DFT results

1. Ba2In2O5 (barium indate) (No. 46), (110) facet: r²SCAN (remark: may be polar) specific surface energy 1.28 J/m2
2. Ag2SiSe3 (Cc), (110) surface: r²SCAN specific surface energy 0.35 J/m2
3. V5InC2(011) surface (No. 71): r²SCAN specific surface energy 2.11 J/m2
4. Ba5Bi2O2(010) surface (No. 46): r²SCAN+rVV10 specific surface energy 0.59 J/m2
5. Hf6ON2(0001) surface (No. 162): r²SCAN specific surface energy 2.08 J/m2
6. Mn4RuGa5(110) surface (No. 123): r²SCAN specific surface energy 1.24 J/m2
7. DyRuB2(101) surface (No. 62): r²SCAN specific surface energy 1.84 J/m2
8. Sc4In2O9 (P-3c1), (0001) surface: r²SCAN specific surface energy 1.42 J/m2
9. T2-MgAl2C2(10-12) surface (No. 164): r²SCAN specific surface energy 1.75 J/m2
10. DyMgPd (P-62m), (20-21) surface: r²SCAN specific surface energy 1.13 J/m2
11. HfSiTe (hafnium silicon telluride) (No. 129), (001) facet: r²SCAN+rVV10 specific surface energy 0.23 J/m2
12. Sc7Ni2Te2(001) surface (No. 44): r²SCAN specific surface energy 1.00 J/m2
13. Mg3MnSe4(100) surface (No. 215): r²SCAN+rVV10 specific surface energy 0.92 J/m2
14. La3Ir (Pnma), (001) surface: r²SCAN specific surface energy 0.85 J/m2
15. A15 niobium-germanium(100) surface (No. 223): r²SCAN specific surface energy 2.18 J/m2
16. GaPSe2S2 (P222), (001) surface: r²SCAN specific surface energy 0.03 J/m2
17. Ca3Ni4Si4(107) surface (No. 71), without spin polarization: PBEsol specific surface energy 1.22 J/m2
18. B2 GdRh(110) surface: r²SCAN specific surface energy 1.26 J/m2
19. HfZr4N(001) surface (No. 15): r²SCAN specific surface energy 2.13 J/m2
20. YMgCo2Ni2 (Imm2), (110) surface: r²SCAN specific surface energy 1.79 J/m2
21. MgBe2Te3(101) surface (No. 9): r²SCAN specific surface energy 0.37 J/m2
22. MgGaF5(101) surface (No. 1): r²SCAN specific surface energy 0.66 J/m2
23. Dy2CO (R-3m), (10-14) surface: r²SCAN specific surface energy 1.09 J/m2
24. Rb2NiO2(001) surface (No. 139): r²SCAN+U specific surface energy 0.22 J/m2
25. Ru5Rh3(021) surface (No. 25): r²SCAN+rVV10 specific surface energy 3.26 J/m2
26. Mn2Fe5Al(10-10) surface (No. 166): r²SCAN specific surface energy 2.11 J/m2
27. PrZnGa(0001) surface (No. 194): r²SCAN specific surface energy 1.24 J/m2
28. cotunnite-type barium iodide(101) surface: r²SCAN+rVV10 specific surface energy 0.34 J/m2
29. Hf5Al3C (P63/mcm), (21-31) surface: r²SCAN specific surface energy 2.09 J/m2
30. Hf2Co(111) surface (No. 227), without spin polarization: r²SCAN specific surface energy 2.04 J/m2
31. Sc5SbTe5(010) surface (No. 12): r²SCAN specific surface energy 0.36 J/m2
32. Fe3Ni(20-21) surface (No. 194): r²SCAN specific surface energy 1.72 J/m2